Computed values

Calculations on C2H10N2O5 [P21212] (at 8 GPa) with r2SCAN+D3(BJ) yield a mean electron mass of 1.48 m_e.